Simulation summary

## Tl2PbHfSe4 [C2/c], neutral Hf vacancy, 32-atom cell
r²SCAN+rVV10 results
calculated widest gap in the density of states around E_F: 0.583 eV
calculated energy separation between the highest filled and lowest empty states: 0.000 eV

## YbAgBi [P63mc], arsenic substitutional on bismuth, sublattice concentration 1/12
GGA-PBEsol results
substitution energy E_sub: -0.4 eV

## Cu3AlGa2Te6 [P31m]
GGA-PBEsol results
compression modulus: 54 GPa

## Mn4Ir7Ge6 [Im-3m], copper substitutional on iridium (6-fold site), sublattice concentration 1/14
HSE06 hybrid DFT results
remark: not the ground state; doubtful: it includes the strain energy of another functional's geometry
substitution energy E_sub: 2.2 eV

## PdNi2Al3 [P4/mmm], (101) surface, t_film = 13.8 Å
HSE06 hybrid DFT results
near-Fermi-level density of states (DOS, window half-width ≈ 0.2 eV): 0.316 states/eV per atom

## MgAgZn2 [I-4m2], (100) surface, t_film = 4.1 Å
HSE06 hybrid DFT results
remark: doubtful
near-Fermi-level density of states (DOS, window half-width ≈ 0.2 eV): 0.272 states/eV per atom

## Ca2Pt3AgGe4 [P-4m2]
HSE06 hybrid DFT results
near-Fermi-level density of states (DOS, window half-width ≈ 0.4 eV): 0.352 states/eV per atom

## FeNi6 [I4/mmm]
PBEsol+DMFT results
maximum dynamically screened moment of a d shell in the paramagnetic state: 2.189 Bohr magnetons
maximum equal-time d-shell moment: 2.586 Bohr magnetons